We ran TASK on tetragonal Bi2OTe2 (P4/nmm, #129) (under 2 GPa) and found that its hole mass (harmonic mean over directions) is 0.419 m_e. When Al3S2 (R-3m) is calculated with LDA, the density of states within about 0.2 eV of the Fermi level is 0.366 states/eV per atom. We ran PBEsol on an isolated sheet of MoSSe and found that its hole mass (harmonic mean over directions) is 0.653 m_e and its mean in-plane Young's modulus of the sheet is 123.9 N/m. We ran PET-MAD-S 1.6 (machine-learned potential) on monoclinic ordered Ge1.5Si1.5C (Pm, #6) (+0.5% equibiaxial strain in (001)) and found that its energy relative to the unstrained cell is 0.606 meV/atom and its mean in-plane stress, positive in tension is 1.196 GPa.